- gas-phase dissociation PdCl2(PMe3)⁻ → PdCl2⁻ + PMe3: ωB97M-V//ωB97X-D3(BJ) (remark: not checked against measurements; far from the other functionals) energy change on dissociation at 0 K 0.87 eV
- gas-phase reaction Ir(acac)(chd) → Ir(acac) + chd, acac: acetylacetonato, chd: 1,3-cyclohexadiene: r2SCAN-D4//PBE0-D3(BJ) (remark: not checked against measurements) bond-breaking enthalpy at 298 K 411.5 kJ/mol
- hydroxylated monoclinic HfO$_{2}$($\bar{1}$11) surface (2.3 terminal OH/nm², 2.3 bridging OH/nm²), O atom (in C2H7OSi; bonded to H and Si, and to Hf of the surface) of the adsorbed product of the step O-SiMe2(NMe2)* + H2O → O-SiMe2(OH)* + HNMe2 (earlier: SiMe2(NMe2)2 binds at O-H and loses NMe2 as HNMe2), θ = 0.76 nm⁻²: HSE06 ΔSCF on r2SCAN+rVV10 geometries (remark: not checked against measurements; the product may have lower forms) O 1s core-level shift with respect to O bound to 2 H atoms in gaseous H$_{2}$O -1.66 eV
- BPSG dielectric containing three boron and two phosphorus atoms per 14 silicon atoms (represented by Si$_{28}$B$_{6}$P$_{4}$O$_{75}$), reaction Si-O + NH3 → Si-NH2 + H-O of one molecule with one Si-O bond, scissile bond 1.63 Å, one site picked for a low-lying TS, Si reaction center bound to 4 O, departing O bound to 1 P and 1 Si at 151° from the scissile bond: r2SCAN+rVV10 (remark: the glass is a bond-switching model; rough, as the saddle's unstable mode wasn't resolved) ZPE(TS) − ZPE(free gas) − ZPE(empty glass) 0.11 eV
- non-crystalline InGaZnO$_{4}$ formed by cooling at 3 kelvin per picosecond, Ga atom (bonded to 5 O at 1.85 to 2.22 Å), pristine, quenched model 2: HSE06 on r2SCAN geometries (remark: such values missed their lab check; a learned potential made the glass) gallium-71 quadrupolar coupling C_Q -18.3 MHz
- interstitial H in a non-crystalline In-Ga-Zn mixed oxide (In:Ga:Zn = 4:1:1 by moles of metal), E$_{F}$ = E$_{CBM}$, μ = ½E(H$_{2}$): HSE06 (remark: a learned potential made the glass; not checked against measurements) site-to-site variation (standard deviation) of ΔH$_{f}$ for the defect with charge +1 0.18 eV, σ(E$_{form}$) over sites (q = -1, hydride only at q = -1) 0.29 eV
- amorphous oxide of In and Zn in the atomic ratio 1:2, Zn atom (neighbours O at 2.02, 2.04, 2.07, 2.11 and 2.13 Å; nearest metal Zn at 2.81 Å; 3.73 Å from the defect) at interstitial H (charge 0; as H on metal; nearest metals Zn at 1.7 Å, In at 2.1 Å, In at 2.5 Å, Zn at 2.9 Å and Zn at 3.0 Å): r²SCAN (remark: a learned potential made the glass; the structure isn't a minimum in HSE06; this form is never the stable one in HSE06) N$_{s}$↑ − N$_{s}$↓ in the atom's PAW sphere -0.002 electrons, α minus β p-electron population in the atom's PAW sphere -0.001 electrons, d-orbital spin population in the atom's PAW sphere 0.009 electrons
- Al$_{2}$Y intermetallic (space group Fd$\bar{3}$m, No. 227), Al–Y vacancy pair: PBEsol + transition-state theory with r2SCAN vibrations (remark: the same calculation in r2SCAN missed its lab check on diffusion in compounds) lg D of the migrating defect, D in cm² s⁻¹, 300 °C -9.5
- α-quartz silicon(IV) oxide, complex formed by carbon at the oxygen position and interstitial hydrogen, ground-state structure at each charge state q: r²SCAN (remark: not checked against measurements) (0/−) charge transition level above the VBM 4.33 eV, d(E$_{T}$ − E$_{V}$)/dp, 0/-1 level 19 meV/GPa, pressure dependence of the (0/-1) level depth below E$_{C}$, d(E$_{C}$ − E$_{T}$)/dP 74 meV/GPa
- amorphous oxide with a metal composition of In:Ga:Zn = 3:1:1, O atom (bonded to 2 In and 2 Ga; 3.05 Å from the defect) at an O vacancy (charge 0; the missing O was bonded to 1 In and 2 Ga; nearest metals Ga at 1.6 Å, In at 1.7 Å, Ga at 2.4 Å, Zn at 2.6 Å and In at 3.4 Å): HSE06 on r2SCAN geometries (remark: such values missed their lab check; a learned potential made the glass) ¹⁷O quadrupole coupling C_Q (eQV_zz/h) 2.61 MHz
- hydroxylated hexagonal La$_{2}$O$_{3}$(0001) surface with 10.0 OH/nm², reaction O-H* + AlCl3 → O-AlCl2* + HCl (first ligand exchange), surface cell area 1.20 nm²: r2SCAN+rVV10 d_Al-O (new bond, final state) 1.71 Å
- filled β-Mn-type Mo$_{3}$Re$_{2}$C, at the r2SCAN equilibrium geometry: PBEsol average Fermi velocity 1.82 ×10⁵ m/s
- Si$_{0.5}$Ge$_{0.5}$(100)(2×1) with one Cl per dimer atom, etch step (*Si)2GeCl2 + Cl2(g) → (*Si)GeCl3 + *SiCl (Cl2 breaking the Ge-Si back bond; once the site has reacted with 1 Cl2), initial bond lengths at one Ge site: Ge–Cl 2.14 and 2.24 Å, Ge–Si 2.37 and 2.46 Å, cell area 1.22 nm²: RPBE//r2SCAN+rVV10 (remark: r2SCAN+rVV10 missed its lab check on barriers; a lower path may exist; includes the strain of a crowded layer; one random arrangement of the alloy) E(TS) − E(adsorbed state) 1.07 eV, E$_{TS}$ relative to the separated reactants 1.24 eV, backward reaction barrier 2.56 eV, E$_{a}$,overall (largest rise from any state to a later one) 1.24 eV
- RhSi (space group P213), free-standing 1.08 nm thick (111) film, 16 atomic layers, unlike faces with the top one Rh-terminated and cut 0.81 Å above the next Si layer, 300 K, current along [1-21]: r²SCAN (remark: not checked against measurements) ballistic conductance divided by width (G$_{b}$/W) 2.90 G₀/nm, G$_{ballistic}$/A 0.208 ×10¹⁵ S/m², per-area ballistic conductance ratio (G/A)/(G/A)_bulk 2.10, conductivity relative to bulk at the same constant relaxation time 0.999
- MoCp(CO)2(NO) adsorbed on Mo(110) precovered with 9.1 NH per nm², 1.75 nm² surface supercell: RPBE//rev-vdW-DF2 (remark: the same calculation in rev-vdW-DF2 missed its lab check on clean surfaces) E$_{ad}$ (negative = bound) -2.17 eV
- aqueous conversion of [Ru(HO2)(OH)(H2O)4]²⁺ (octahedral, triplet, ligand bound by 1 O, protonated at O) to [Ru(HO2)(OH)(H2O)4]²⁺ (octahedral, singlet, ligand bound by 1 O, protonated at O), ligand, in any protonation state: peroxide: r2SCAN-D4/SMD//B3LYP-D4 with no outer waters (remark: not checked against measurements) standard Gibbs energy change at 25 °C 7.0 kJ/mol
- the gas-phase dissociative electron attachment e⁻ + Co(PF3)2 → Co(PF3) + PF3⁻: ωB97M-V//ωB97X-D3(BJ) (remark: not checked against measurements; the double hybrid and the other functionals disagree; spin-contaminated) thermochemical reaction threshold ΔE(0 K) 1.70 eV
- carborundum (space group P6$_{3}$mc, No. 186), C interstitial at the C-core 30° basal Shockley partial dislocation, 4H polytype, Burgers vector 1/3⟨1-100⟩, line along ⟨11-20⟩, glide plane (0001), core structure: glide set, with its core atoms paired along the line, one defect per 12.3 Å of line: r²SCAN (remark: not checked against measurements) +1/0 charge-state transition energy at the dislocation core, referenced to the bulk valence band edge 0.93 eV, charge transition level ε(+2/+1) in the bulk, relative to the VBM 0.63 eV, charge transition level ε(+1/0) in the bulk, relative to the VBM 1.13 eV, charge transition level ε(0/-1) in the bulk, relative to the VBM 2.22 eV, charge transition level ε(-1/-2) in the bulk, relative to the VBM 2.32 eV
- MoSSe on MoSe$_{2}$ (bilayer, AbA CbC, S-Mo-Se bottom to top), stacking order: bottom → top, anions: uppercase, in-plane lattices: strained to match: HSE06 on r2SCAN+rVV10 geometries (remark: not checked against measurements) theoretical band gap 1.17 eV
- Pt3 cluster on H-terminated Si(111) (one H per top Si atom), lowest energy found, reactions with the surface allowed: PBEsol (remark: the same calculation in r2SCAN+rVV10 missed its lab check; it reacts with the surface, and a lower structure may well be missing) E$_{b}$ = [n E$_{adatom}$/slab − E$_{cluster}$/slab − (n − 1) E$_{slab}$]/n 0.26 eV, per-atom energy with the bulk metal as zero 0.90 eV
- the aqueous equilibrium [Ga(H2O)6]³⁺ + C2H2O2S²⁻ ⇌ [Ga(C2H2O2S)(H2O)4]⁺ + 2 H2O, ligand, in any protonation state: thioglycolate: DLPNO-CCSD(T)/CBS//B3LYP-D4 plus ωB97M-V/SMD solvation with no outer waters (remark: the same calculation in ωB97M-V/SMD missed its lab check; the method's mean absolute error on like measurements is 9.5 log units) log10 K$_{assoc}$ at T = 25 °C 39.1
- gas-phase dissociative ionization e⁻ + SiHMeCl2 → SiMeCl2⁺ + H + 2 e⁻: r2SCAN-D4//ωB97X-D3(BJ) (remark: not checked against measurements) thermochemical reaction threshold ΔE(0 K) 11.07 eV
- gas-phase oxidative addition Ir(MeCp) + SiH4 → IrH(MeCp)(SiH3): ωB97X-D3(BJ) Hirshfeld atomic charge q(Ir) in the product 0.07 e
- initially bare TiN(100), then modified (N replaced by 2 O: 2.8 per nm²), recoil ejection of TiO from the surface, kick along the outward normal to the group TiO as a whole, which has 3 Ti-N and 2 Ti-O bonds to the surface and whose Ti lies 1.64 Å below the highest atom, 0.71 nm² cell at 0 K, one trajectory after a recoil of 6.981 eV: r2SCAN molecular dynamics normal component of the TiO kinetic energy after 152.31 fs 0.56 eV
- disilicon dinitride oxide (space group Cmc2$_{1}$, No. 36), nitrogen vacancy, charge +2, spin 1/2, about C1 symmetry, nucleus: N with 3 Si at 1.69 to 1.74 Å, 1.69 Å from the atom with the most spin: r2SCAN on HSE06 geometries (remark: this charge is never the stable one; in a test radical the isotropic part was over 25% off the all-electron value) ¹⁴N isotropic hyperfine coupling constant 13.9 MHz, b(¹⁴N) in A∥ = a + 2b 3.06 MHz
- N2 adsorbed on Ir(211) precovered with 11.0 F per nm², 1.09 nm² cell: rev-vdW-DF2 (remark: the layer rearranges into a higher form than its reference, and a lower one may exist) q$_{ads}$ (Bader) 0.00 e, work function change upon adsorption, ΔΦ -0.16 eV, highest harmonic vibrational frequency of the adsorbate 2239 cm-1
- hydroxylated α-Al$_{2}$O$_{3}$(0001) termination with 15.3 μ-OH/nm², O atom (in C6H15O3Si; bonded to C and Si; accepting an H bond from O; one of 3 alike) of the adsorbed product of the step O-H* + Si(OEt)4 → O-Si(OEt)3* + EtOH, θ = 0.73 nm⁻²: HSE06 ΔSCF on r2SCAN+rVV10 geometries (remark: its lab check passed, but had no case like this; the product may have lower forms) binding energy E$_{b}$ of the oxygen 1s level with respect to the vacuum level of the surface without adsorbates (calibrated to one measured line) 536.82 eV, E$_{B}$(O 1s) − E$_{B}$(substrate O 1s) 2.66 eV
- an N dangling bond (backed by two Si) with added H near the interface of Si3N4 on Si(001), 3.4 Å into the amorphous Si3N4 from interface 1: r²SCAN (remark: one site in one model; a lower structure may be missing; not checked against measurements) hydrogen binding energy referenced to the free atom for a Fermi level at the silicon valence band edge (positive when bound) 3.93 eV, binding energy referenced to a single H atom in vacuum (Fermi level midway between the Si VBM and CBM, positive for exothermic binding) 3.55 eV, energy gained on binding a free hydrogen atom when the Fermi level lies at the conduction band minimum of silicon 3.17 eV
- a 5-layer stack of WS2 in AbA CaC AcA CaC AcA stacking, sites lettered from the bottom, anions in capitals: rev-vdW-DF2 with spin-orbit coupling (remark: not checked against measurements) vacuum-aligned VBM at Γ (upper-side vacuum) -5.361 eV, contribution of layer 1 from the bottom to the valence band maximum 9 %, contribution of layer 2 from the bottom to the valence band maximum 30 %, contribution of layer 3 from the bottom to the valence band maximum 35 %, contribution of layer 4 from the bottom to the valence band maximum 22 %, contribution of layer 5 from the bottom to the valence band maximum 4 %
- Ta$_{3}$Ni$_{2}$Si (tantalum nickel silicide) (space group Fd$\bar{3}$m, No. 227), at the r2SCAN equilibrium geometry: PBEsol ρ₀ × λ, isotropic constant electron mean free path 26.4 ×10⁻¹⁶ Ω m²
- the gas-phase ion-pair formation e⁻ + GeCl4(NMe3) → GeCl3(NMe3)⁺ + Cl⁻ + e⁻: PBE0-D3(BJ)//ωB97X-D3(BJ) (remark: not checked against measurements) thermochemical reaction threshold ΔE(0 K) 5.60 eV
- gas-phase reaction Mo(CO)5(NMe3) → Mo(CO)4(NMe3) + CO: a collision-limit estimate on ωB97M-V//PBE0-D3(BJ) (remark: not checked against measurements) log10 k$_{∞}$ (s⁻¹), upper bound, 200 °C 2.5, log10 k$_{∞}$ (s⁻¹), upper bound, 300 °C 5.1, log10 k$_{∞}$ (s⁻¹), upper bound, 400 °C 7.0